Formula  Case  Theory  Remark  Energy of the separated products relative to the separated reactants [eV]
near-interface Si dangling bond with one Ge and two Si back-bonds at SiO2-covered Si0.5Ge0.5(001) strained to Si  0.8 Å into the Si0.5Ge0.5 from interface 2, total charge 0, reaction: Si• + HCl → Si-Cl + H  HISS  one path at one site in one model; not checked against measurements  1.13